First-principles data

single Ru adatom on a (1×1) Mo bilayer on Ru(0001) | r2SCAN+rVV10 (remark: a lower site may have been missed; the adatom is partly embedded, or the surface buckles under it; the added element's arrangement is assumed) | distance to the closest Mo atom at the energetically most favorable site 2.35 Å | perpendicular height over the clean surface's highest atom, in the most favorable site 1.76 Å | atoms-in-molecules (AIM) charge at the lowest-energy site -0.53 e | size of the adatom's Hirshfeld spin moment at its lowest-energy binding site 0.00 μ_B